DFT results

- C16H12N2O8PtS4 (#2), under 2 GPa: LDA electron band mass 1.11 m_e
- AlGaSe3 (Pmm2): r²SCAN electron band mass 0.22 m_e
- LaYAl2O6 (Imm2), -1.6% uniaxial strain along [100]: GGA-PBEsol electron band mass 0.79 m_e
- Al2BaO6Ti (#121): r²SCAN (remark: doubtful: two programs disagree under PBEsol) electron band mass 1.55 m_e
- R-Nb2O5 (C2/m), +2% biaxial strain in the (010) plane: GGA-PBEsol electron band mass 0.66 m_e; vs lab value: Nb2O5 (α): electron mass = 4 m_e (oxygen-deficient, n-type, Seebeck effect)
- HfO2 (P42/nmc): AK13 electron band mass 0.92 m_e
- GeBr3 (R-3): LDA (remark: doubtful) electron band mass 1.23 m_e
- CsIn2KO2 (#8): optB88-vdW electron band mass 0.44 m_e